Calculated properties

Pt2Ag2B (space group P63/mmc) by r2SCAN → total magnetic moment per atom 0.00 μB/atom
As3CNb4 (space group P63/mmc), (10-12) surface plane by r2SCAN → surface formation energy 2.08 J m⁻²
Al2GeN4Zn (space group I-4), temperature: 600, bands: hse06, doping: 21 by Boltzmann transport with scattering in proportion to the density of states (r²SCAN's bands fitted to HSE06's, with spin-orbit coupling) → Seebeck coefficient at 600 K and a hole concentration of 10²¹ cm⁻³ with a scattering rate proportional to the density of states 158 uV/K
B4HfNb (space group P6/mmm) by r2SCAN → theoretical density 9.12 g cm⁻³, decomposition energy ΔEd (compound minus competing phases) -1 meV atom⁻¹, cohesive energy Ec 7.17 eV/atom, DOS at EF 0.22 per eV per atom
Li3MgNiO2F3 (space group P4/nmm) by r2SCAN → maximum local moment m_max 1.58 μ_B, volume magnetization μ0M 0.00 T, FM stabilisation energy against the most favourable competing order -126 meV per magnetic atom
O6Rb2Zn5 (space group P-4m2) by HSE06 → computed electronic band gap 2.45 eV
Fe4Pd3Pt (space group P4/mmm) by r2SCAN → theoretical density 11.12 g cm⁻³, decomposition energy ΔEd (compound minus competing phases) 11 meV atom⁻¹, cohesive energy Ec 4.75 eV/atom, DOS at EF 0.61 per eV per atom
zincblende indium monophosphide (space group F-43m), (110) surface plane by r²SCAN+rVV10 → surface formation energy 0.85 J m⁻²; vs experiment: surface energy = 0.86 J/m² (single crystal, (110) face, indentation bend fracture)
InTe (space group P63/mmc), (10-11) surface by r²SCAN+rVV10 → WF 4.29 eV
InRhS3 (space group R3c) by r²SCAN+rVV10 → average volume per atom 18.7 Å³/atom
Ti9B2N8 (space group R-3m) by r²SCAN, from the optical spectrum → Drude plasma energy ħω_p 5.64 eV
KSe3 (space group C2) by r²SCAN+rVV10 → theoretical density 3.77 g cm⁻³, decomposition energy ΔEd (compound minus competing phases) 67 meV atom⁻¹, cohesive energy Ec 2.80 eV/atom
Hf3SiC4 (space group R3m) by r2SCAN → theoretical density 10.35 g cm⁻³, decomposition energy ΔEd (compound minus competing phases) 290 meV atom⁻¹, cohesive energy Ec 7.41 eV/atom, DOS at EF 0.03 per eV per atom
Hf2SeS2 (space group P3m1) by vdW-DF-cx → formation energy -1.46 eV/atom
vanadium trifluoride oxide (VOF3) (space group P-421m) by r²SCAN+U+rVV10 → theoretical density 3.36 g cm⁻³, decomposition energy ΔEd (compound minus competing phases) 8 meV atom⁻¹; vs experiment: VOF3 (phase not stated): density = 2.459 g/cm³ (293 K, pycnometry)
CdCuDy (space group P-62m) by r2SCAN → compression modulus 81 GPa
IrSSb (space group Pca21) by r²SCAN+rVV10 → total magnetic moment per atom 0.00 μB/atom
SeTe2 (space group C2/m) by r²SCAN+rVV10 → formation energy 0.06 eV/atom
Sc3Sb2Te (space group Immm) by r²SCAN+rVV10 → modulus of rigidity 44 GPa, elastic modulus 109 GPa
ordered Mg0.5Zn0.5O (space group P-4m2), temperature: 300, grain: 20 by Boltzmann equation in PET-MAD, on a structure that the potential relaxed and DFT didn't → average phonon thermal conductivity at 300 K from Boltzmann transport with an ML potential 39.53 W/(m·K), largest principal value of the lattice thermal conductivity tensor at 300 K (machine learning interatomic potential, phonon BTE) 43.64 W/(m·K), lowest principal lattice thermal conductivity (LTC) at 300 K from a phonon BTE calculation with a machine learning potential (MLP) 31.29 W/(m·K), ratio of κL along the most conductive direction to that along the least conductive at 300 K (Boltzmann transport, ML interatomic potential) 1.39, orientation-averaged phonon thermal conductivity at 300 K excluding phonon-isotope scattering (BTE with MLIP force constants) 43.04 W/(m·K), mode-averaged relative phonon linewidth ⟨Γ/ω⟩ (MLFF + BTE, 300 K) 0.85 %
CaCd2O6 (space group Pbca), (001) surface plane by r2SCAN → ionization potential 4.57 eV
InTi5N4 (space group P63/mmc) by r2SCAN → formation energy -1.65 eV/atom
NiGaAl2 (space group Pnma) by r2SCAN → theoretical density 5.24 g cm⁻³, decomposition energy ΔEd (compound minus competing phases) 49 meV atom⁻¹, cohesive energy Ec 4.03 eV/atom, DOS at EF 0.25 per eV per atom
CoSbSe (space group Pca21) by r2SCAN → modulus of rigidity 85 GPa, elastic modulus 202 GPa